DFT results

## Hf–O–N glass (38.4 at.% Hf, 31.4 at.% O and 30.2 at.% N)
r²SCAN+rVV10 results
remark: a learned potential made the glass; this method failed its lab check; its conductivities tend to be low
κAF at 100 K: 0.425 W/(m K)
κAF at 150 K: 0.571 W/(m K)
κAF at 200 K: 0.686 W/(m K)
κAF at 250 K: 0.772 W/(m K)
κAF at 400 K: 0.914 W/(m K)
κAF at 500 K: 0.959 W/(m K)

## amorphous Si49Y30Al21 oxynitride with 18% N
r²SCAN+rVV10 results
remark: a learned potential made the glass; this method failed its lab check; its conductivities tend to be low
κAF at 600 K: 1.04 W/(m K)

## amorphous In49W19Sn18Zn14 oxide
r²SCAN+rVV10 results
remark: a learned potential made the glass; this method failed its lab check; its conductivities tend to be low
κAF at 100 K: 0.402 W/(m K)
κAF at 150 K: 0.520 W/(m K)
κAF at 200 K: 0.600 W/(m K)
κAF at 250 K: 0.656 W/(m K)
κAF at 400 K: 0.744 W/(m K)
κAF at 500 K: 0.771 W/(m K)

## Ta₁₉.₆Bi₁₂.₅O₆₇.₈ glass
r²SCAN+rVV10 results
remark: a learned potential made the glass; this method failed its lab check; its conductivities tend to be low
κAF at 600 K: 0.710 W/(m K)